First-principles data

## Ru at the Σ5 (210)[001] symmetric tilt grain boundary in bcc Mo, substituting for Mo, 1.13 solute atoms per nm²
DFT-r2SCAN results
min. Ru-Mo interatomic distance, d_min: 2.51 Å
net atomic charge of the Ru solute from Bader analysis: -0.88 e
extra boundary-normal displacement of the grains compared with the clean boundary (positive = expansion): -0.02 Å